Simulation summary

[DFT-PBEsol] α-cristobalite SiO2(101) with 4.9 single silanols per nm², band of the C-C stretch of CH bonded to two C and Hf (mixed with the bend of CH bonded to two C and Hf; C-C stretch of CH3 bonded to C; the highest in wavenumber of 3 such; 2 modes per cell) at the reacting site after the step O-H* + Hf(MeCp)2Me(OMe) → O-Hf(MeCp)2(OMe)* + CH4, 1.6 nm² cell (remark: such values missed their lab check in r2SCAN+rVV10; another conformer than in r2SCAN+rVV10; the product may have lower forms): mean harmonic wavenumber weighted by IR intensity = 1499 cm⁻¹